* B2PS3W [P-3m1]: r²SCAN+rVV10 mass density 5.21 g/cm^3, energy above the convex hull of competing phases 143 meV/atom, atomisation energy per atom 5.36 eV atom⁻¹
* La2ThSnSe3 [Cc]: HSE calculated Eg 0.37 eV
* CoRuF6 [P312]: GGA-PBE ΔEf -1.67 eV atom⁻¹
* Cr3KS3Se2 [C2/m]: r²SCAN ΔEf -1.09 eV atom⁻¹
* zinc metaborate (ZnB2O4) [P2_12_12]: GGA-PBE mass density 2.76 g/cm^3, energy above the convex hull of competing phases 58 meV/atom, atomisation energy per atom 5.82 eV atom⁻¹; vs experimental value: ZnB2O4 (phase not stated): density = 4.2 g/cm³ (single crystal)
* BiAl4Se5 [Pmm2]: r²SCAN+rVV10 mass density 4.51 g/cm^3, atomisation energy per atom 3.91 eV atom⁻¹
* Au2GeLaSi [I4mm]: r²SCAN modulus of rigidity 46.2 GPa, Young's modulus E 121 GPa
* GeInSn2Te [P-3m1]: r²SCAN+rVV10 calculated Eg 0.00 eV
* cesium silver lanthanum chloride Cs2AgLaCl6 [Fm-3m]: r²SCAN+rVV10 mass density 3.74 g/cm^3, energy above the convex hull of competing phases 28 meV/atom, atomisation energy per atom 3.91 eV atom⁻¹
* RbCoF4 [P4/mmm]: r²SCAN+U (remark: the crystal is unstable) decomposition energy per F2 released 3.34 eV per molecule
* lithium lead fluoride LiPbF3 [P6_3]: r²SCAN+rVV10 ΔEf -2.80 eV atom⁻¹
* strontium manganese oxide Sr4MnO5 [Pmmm]: GGA-PBE total magnetic moment per atom 0.00 μ_B/atom
* sodium yttrium copper selenide Na2YCuSe3 [P6_3/mmc]: HSE calculated Eg (direct) 1.50 eV, mass density 4.33 g/cm^3, energy above the convex hull of competing phases 21 meV/atom
* chromium boride Cr3B4 [Immm]: r²SCAN modulus of rigidity 207 GPa, Young's modulus E 481 GPa
* copper cobaltite (CuCo2O4) [I4_1/amd]: r²SCANh max. atomic moment 0.69 Bohr magnetons, saturation magnetic polarisation Js 0.00 T, energy of the lowest non-ferromagnetic order relative to the ferromagnetic state -12 meV per magnetic atom
* Ba2O6Xe [P-3m1]: GGA-PBE total magnetic moment per atom 0.00 μ_B/atom
* rubidium vanadium bromide Rb3V2Br9 [P6_3/mmc], double counting: following, kelvin: 600: PBEsol+DMFT at 600 K, paramagnetic Eg (DMFT, paramagnetic) 0.4 eV, maximum persistent local magnetic moment along one axis in the paramagnetic state (DMFT) 2.1 Bohr magnetons, maximum instantaneous local moment along a single axis (DMFT) 2.32 Bohr magnetons
* sodium thallium copper sulfide NaTl2CuS2 [P-4m2]: r²SCAN ΔEf -0.48 eV atom⁻¹
* marcasite lithium superoxide [Pnnm], compare: mixture: RPBE against the same mixture RPBE formation energy with respect to the mixture of competing phases 67 meV/atom
* N2OSnZn2 [Cmc2_1]: r²SCAN atomic volume 12.9 Å3/atom
* Hf2Fe3Co3B4 [P6/mmm]: r²SCAN total magnetic moment per atom 0.00 μ_B/atom
* intermetallic Cs4Pb9 [I4mm]: HSE calculated Eg 1.09 eV
* RbGd3O4F2 [P-3m1]: r²SCAN+rVV10 ΔEf -3.63 eV atom⁻¹
* TmPt3B [P4mm]: GGA-PBE ΔEf -0.93 eV atom⁻¹